[r2SCAN] hexagonal TiRe4N3 [P63/mmc, No. 194]: incompressibility = 387 GPa
[HSEsol] cubic Mg4As2Te [Fd-3m, No. 227]: computed bandgap = 1.79 eV